Calculations on orthorhombic ordered Sn<sub>0.5</sub>Ge<sub>0.5</sub>Te in #63 with mBEEF (remark: doubtful: it includes the strain energy of another functional's geometry) yield a ΔE<sub>mix</sub> vs. I4/mmm GeTe and I4/mmm SnTe of 15.48 meV atom⁻¹.